Simulation summary

LaAgAs2 [Pbcm], (010) surface, ending in half a plane of Ag over 2 As
functional: r²SCAN
surface relaxation Δz of the outer Ag atoms (relative to the slab center, outward positive): -0.27 Å

half-Heusler ThRhSb, (1 0 0)-oriented surface, outermost layer half a plane of Rh, subsurface ThSb
functional: r2SCAN+rVV10
surface relaxation Δz of the outer Rh atoms (relative to the slab center, outward positive): -0.61 Å

TlCuHfSe<sub>3</sub> [Cmcm], (0 1 0)-oriented surface, outermost layer half a plane of Tl, subsurface 2 Se
functional: r²SCAN
surface relaxation Δz of the outer Tl atoms (relative to the slab center, outward positive): -0.44 Å

LaOs2Si2 [I4/mmm], (103) surface, ending in Os over Si
functional: r²SCAN
surface relaxation Δz of the outer Os atoms (relative to the slab center, outward positive): -0.20 Å

BaIn2O4 [P21/c], (001) surface, ending in O over BaIn2O2
functional: r²SCAN
surface relaxation Δz of the outer O atoms (relative to the slab center, outward positive): 0.10 Å

Nb<sub>6</sub>SbTe [Pm-3], (1 1 1)-oriented surface, outermost layer half a plane of Sb, subsurface 3 Nb
functional: r²SCAN
surface relaxation Δz of the outer Sb atoms (relative to the slab center, outward positive): -0.05 Å

CaIrSn2 [Cmcm], (010) surface, ending in Ca over 2 Sn
functional: r²SCAN
surface relaxation Δz of the outer Ca atoms (relative to the slab center, outward positive): -0.20 Å

Y<sub>2</sub>ScCrS<sub>6</sub> [P2<sub>1</sub>/c], (0 1 0)-oriented surface, outermost layer S, subsurface S and Y
functional: r²SCAN
surface relaxation Δz of the outer S atoms (relative to the slab center, outward positive): -0.18 Å

MgRh6Al5 [Immm], (011) surface, ending in half a plane of Mg over Rh
functional: r²SCAN
surface relaxation Δz of the outer Mg atoms (relative to the slab center, outward positive): 0.07 Å

PtP<sub>2</sub>O<sub>6</sub> [Pmna], (0 0 1)-oriented surface, outermost layer half a plane of O, subsurface 2 O and PtP<sub>2</sub>
functional: r²SCAN
surface relaxation Δz of the outer O atoms (relative to the slab center, outward positive): 0.03 Å

SrZn<sub>2</sub>P<sub>2</sub> [P-3m1], (0001)-oriented surface, outermost layer Zn, subsurface P
functional: r²SCAN
surface relaxation Δz of the outer Zn atoms (relative to the slab center, outward positive): -0.22 Å

Heusler HoPd₂Sn(100) surface, outermost layer a half-occupied layer of Pd, subsurface HoSn
functional: r²SCAN
surface relaxation Δz of the outer Pd atoms (relative to the slab center, outward positive): -0.34 Å

C49 HfSi<sub>2</sub> [Cmcm], (0 0 1)-oriented surface, outermost layer half a plane of HfSi<sub>2</sub>, subsurface HfSi<sub>2</sub>
functional: r²SCAN
surface relaxation Δz of the outer Hf atoms (relative to the slab center, outward positive): -0.13 Å

Ba2SrAs4 [Fdd2], (010) surface, ending in BaAs over SrAs2
functional: r2SCAN+rVV10
surface relaxation Δz of the outer As atoms (relative to the slab center, outward positive): -0.04 Å
surface relaxation Δz of the outer Ba atoms (relative to the slab center, outward positive): 0.04 Å

B11 TiAg, (1 0 1)-oriented surface, outermost layer Ag, subsurface Ti
functional: r²SCAN
surface relaxation Δz of the outer Ag atoms (relative to the slab center, outward positive): -0.03 Å

BaCo<sub>2</sub>(AsO<sub>4</sub>)<sub>2</sub> [R-3], (01-15)-oriented surface, outermost layer O, subsurface O
functional: r2SCAN+U
surface relaxation Δz of the outer O atoms (relative to the slab center, outward positive): 0.07 Å